{"compound": "gaseous BCl(OiPr)", "system": "name: chloro(isopropoxo)boron", "method": "binary-encounter-Bethe (BEB) theory on G0W0 levels//ωB97X-D3(BJ)", "remark": "not checked against measurements", "total electron impact ionisation cross-section at 70 eV [Å²]": 15.2, "total electron impact ionisation cross-section at 100 eV [Å²]": 14.8, "total electron impact ionisation cross-section at 200 eV [Å²]": 11.8, "total electron impact ionisation cross-section at 500 eV [Å²]": 6.92, "total electron impact ionisation cross-section at 1000 eV [Å²]": 4.19}